Computed values

Formula & Symmetry & Method & Remark & net spin moment [Bohr magnetons per atom] \\
\hline
Ga$_{2}$RhMg$_{3}$Ho$_{3}$H & Amm2 & r2SCAN meta-GGA & 4f moments left out & 0.0 \\
RbLi3GeO4 & P-1 & r2SCAN meta-GGA & - & 0.0 \\
La$_{2}$RbBr$_{4}$Cl & I4/mcm & r2SCAN meta-GGA & - & 0.0 \\
TiGe$_{2}$O$_{6}$ & C2 & HSE06 hybrid DFT & - & 0.0 \\
InMn$_{2}$LiO$_{4}$ & Cmmm & r²SCAN+U & - & 0.0 \\
Ca$_{2}$Mg(PO$_{4}$)$_{2}$·2H$_{2}$O & P-1 & r²SCAN+rVV10 & - & 0.0 \\
V$_{2}$Li$_{7}$O$_{4}$F$_{7}$ & C2 & r²SCAN+U & the magnetic order is undecided & 0.1 \\
LiBa2B5O10 & P21/m & r2SCAN meta-GGA & - & 0.0 \\
Tl$_{2}$C$_{15}$F$_{2}$ & P1 & r²SCAN+rVV10 & - & 0.0 \\
scheelite-type NaIO$_{4}$ & - & r2SCAN meta-GGA & - & 0.0 \\
BeMgLaH$_{7}$ & P1 & r²SCANh & - & 0.0 \\
NaClO$_{4}$ & F-43m & PBE0 & - & 0.0 \\
HeCs$_{2}$SiF$_{6}$ & Immm & r²SCAN0 & - & 0.0 \\
vacancy-ordered double perovskite Cs$_{2}$TeCl$_{6}$ & Fm-3m & r²SCAN+rVV10 & - & 0.0 \\
In2Bi & R-3m & r2SCAN meta-GGA & - & 0.0 \\
YCoIn5 & P4/mmm & r2SCAN meta-GGA & - & 0.0 \\